Computed values

Formula; Symmetry; System; Method; Result
Ag4Al; I4/m; -; optPBE-vdW; formation energy -0.04 eV/atom
AuTi2V; P4/mmm; -; PBEsol; bulk modulus 158 GPa
F6ScTl; R-3; +3.6% uniaxial strain along [0001]; r2SCAN; "energy relative to the unstrained cell 2.060 meV/atom; uniaxial stress, positive in tension 1.331 GPa"
Co2GaGe; Fm-3m; -; rev-vdW-DF2; volume 12.0 Å³/atom
HfGe; Pnma; -; PBEsol; "density of states within about 0.4 eV of the Fermi level 0.276 states/eV per atom; highest zone-centre vibration of the computed cell 249.0 cm⁻¹"
MgSe6Ta2; Imm2; -; WC; formation energy -0.63 eV/atom
CdS5SeZn5; P3m1; -; r2SCAN; mean electron effective mass 0.18 m_e
Nb5Pd; Cmmm; +2% biaxial strain in the (010) plane; r2SCAN; lowest optical phonon at the zone centre (negative if imaginary) 97.67 cm⁻¹
As2Ge2Te5; P-3m1; -1.5% uniaxial strain along [11-20]; r²SCAN+rVV10; "energy relative to the unstrained cell 1.591 meV/atom; uniaxial stress, positive in tension -1.242 GPa"
InS4Sb; I-4; -; PET-OMat-S (machine-learned potential); lowest optical phonon at the zone centre (negative if imaginary) 54.82 cm⁻¹
AgCs4O2RbTe; P4/mmm; -; r2SCAN; "highest zone-centre vibration of the computed cell 509.8 cm⁻¹; energy of mixing from Cs5AgO2Te and Rb5AgO2Te in the P4/mmm structure 7.568 meV/atom"
Mo3Ti; P4/mmm; -; PBEsol; elastic Debye temperature 404.6 K
Cs3NaMoWO8; P3m1; -1% biaxial strain in the (0001) plane; HSE06; computed smallest direct gap 6.238 eV
MnPtCu2; I4/mmm; +4.5% uniaxial strain along [110]; WC; net magnetic moment 1.04 μB/atom
AgCa2Ga; Fm-3m; -; LDA; formation energy -0.42 eV/atom
Ba4CdTe5; I4/mmm; -; r2SCAN; mean electron effective mass 0.32 m_e
GeN2Sr; I-42d; -; r2SCAN; static dielectric constant 14.4
Al3O6Y; R3; +2.25% uniaxial strain along [0001], other dimensions held; PBEsol; "energy relative to the unstrained cell 4.566 meV/atom; uniaxial stress, positive in tension 6.665 GPa"
MoPt; Pmma; +3.6% shear strain between [010] and [001]; r2SCAN; "mean distance to the nearest neighbour 2.729 Å; shortest distance from Pt to its first shell of neighbours 2.729 Å; longest distance from Pt to its first shell of neighbours 2.872 Å"
Al7Sb; P-6m2; -; HSE06; formation energy 0.14 eV/atom
Se2TeZn3; Pmm2; -; PBEsol; volume 24.1 Å³/atom
In2SSe5Y2; Cm; -1.5% uniaxial strain along [001]; PET-OMat-S+D3(BJ) (machine-learned potential); lowest optical phonon at the zone centre (negative if imaginary) 30.11 cm⁻¹
4Hb-S2Ta; -; -1% biaxial strain in the (0001) plane; HSE06+D3(BJ); "density of states within about 0.4 eV of the Fermi level 0.396 states/eV per atom; energy relative to the unstrained cell 3.237 meV/atom; mean in-plane stress, positive in tension -2.910 GPa"
Na3Sr3P2Sb; P-62m; -; PBEsol; "elastic constant C13 20.28 GPa; elastic constant C33 82.12 GPa; elastic constant C44 30.20 GPa; Poisson's ratio (Hill average) 0.197; longitudinal speed of sound in a polycrystal 4.570 km/s; transverse speed of sound in a polycrystal 2.807 km/s"